Q: What does DFT-HSE06 give for a C atom occupying an O lattice site paired with a Ta atom occupying a Hf lattice site in HZO (HfZrO₄) [Pc] (polar orthorhombic phase, Hf and Zr in alternate (001) planes, charge 0, spin 1/2, on the O site with 2 Hf and 1 Zr at a mean 2.11 Å, about C1 symmetry, nucleus: C with 1 Ta at 1.97 Å, 1 Hf at 2.23 Å and 1 Zr at 2.26 Å, part of the defect and with the most spin) (remark: this charge is never the stable one)?
A: The isotropic HFCC for ¹³C is 33.1 MHz, the axial component b of the carbon-13 hyperfine tensor (A∥ = a + 2b) is 53.6 MHz, the Voronoi atomic spin population ρ is 0.676 electrons, the s-projected spin magnetization within the atom's PAW sphere is 0.016 electrons and the site-projected net spin of p character (PAW sphere) is 0.312 electrons.

Q: What does DFT-HSE06 give for an As atom occupying a Si lattice site paired with a vanadium atom occupying a Si lattice site in 4H-silicon carbide (lowest-energy configuration for each charge state) (remark: not checked against measurements)?
A: The (+1/0) charge transition level above the VBM at -1.5% hydrostatic volume change is 1.606 eV, the (+1/0) charge transition level above the VBM at +1.5% hydrostatic volume change is 1.506 eV, the (+1/0) charge transition level above the VBM at -2% biaxial strain in the (001) plane is 1.598 eV, the (+1/0) charge transition level above the VBM at +2% biaxial strain in the (001) plane is 1.347 eV, the defect level E(+1/0) − E_v in the most stable orientation, uniaxially stressed along [100] to -1% strain is 1.522 eV and the defect level E(+1/0) − E_v in the most stable orientation, uniaxially stressed along [100] to +1% strain is 1.506 eV.

Task: estimate the G0W0@ωB97X-D3(BJ)//ωB97X-D3(BJ) result for gaseous PdCp(NH2) (name: amido(cyclopentadienyl)palladium) (remark: not checked against measurements).
Answer: binding energy of occupied level 7 counted down from the HOMO, degenerate levels counted once 10.7 eV, binding energy of occupied level 8 counted down from the HOMO, degenerate levels counted once 12.8 eV, binding energy of occupied level 9 counted down from the HOMO, degenerate levels counted once 13.3 eV, binding energy of occupied level 10 counted down from the HOMO, degenerate levels counted once 13.7 eV, binding energy of occupied level 11 counted down from the HOMO, degenerate levels counted once 13.8 eV and binding energy of occupied level 12 counted down from the HOMO, degenerate levels counted once 14.3 eV

Q: What does DFT-r2SCAN give for an O atom (bonded to 2 In and 2 Zn at 1.98 to 2.24 Å) in amorphous indium-zinc oxide (1:1 In:Zn) (defect-free, melt-quenched sample 5) (remark: such values missed their lab check; a learned potential made the glass)?
A: The ¹⁷O quadrupolar coupling constant C_Q is -4.15 MHz and the η_Q is 0.49.

Task: estimate the RPBE-D3//r2SCAN+rVV10 result for SiH2(NEt2)2 adsorbed on bare GaAs(110) (molecular adsorbate, areal density 0.55 nm⁻²) (remark: the same calculation in r2SCAN+rVV10 missed its lab check).
Answer: adsorption energy E_ads (negative = exothermic) -0.74 eV

Q: What does r2SCAN+rVV10 give for GaN (wurtzite), In content 8.33% of cation sites ((0001) film, +3% biaxial strain, Ga₄₄In₄N₄₈ SQS cell, homogeneous polarization switching via the h-BN-like structure)?
A: The mean anion–cation relative displacement is 1.187 Å and the path-averaged effective charge of an anion is -3.07 e.

Task: estimate the PBEsol with a finer k-mesh on r2SCAN+rVV10 geometries result for a shorted capacitor of wurtzite Al0.67Sc0.33N (0001) between Mo(110) electrodes (8 cation planes thick, ordered alloy with zigzag chains of the rarer cation, bcc Mo strained to fit the film, abrupt single-domain model, with Ta in place of the metal of the electrode's first plane at its top interface, polarized toward the top interface) (remark: the same calculation in HSE06 missed its lab check).
Answer: Schottky barrier for electrons Φ_Bn (P away from the contact) 0.82 eV, electron Schottky barrier height with polarization pointing toward the interface 1.19 eV, hole Schottky barrier height with polarization pointing away from the interface 2.05 eV and hole barrier height for polarization directed toward the interface 1.67 eV

Task: estimate the r2SCAN+rVV10 result for interfacial In in a coherent heterostructure of Cu(111) and two h-BN layers (one solute atom per 0.66 nm², with BN strained 0.7% and 0.7% to fit a 1:1 surface-cell match at 0° rotation) (remark: the same calculation in r2SCAN missed its lab check; an idealized interface, with no sites tried inside the BN; includes a transfer of charge that parted faces wouldn't have).
Answer: Rice-Wang ΔW_sep per solute, solute retained on the cleaved BN surface (< 0 embrittling) 2.75 eV and ΔW_sep (solute on the BN fracture surface) 0.67 J/m2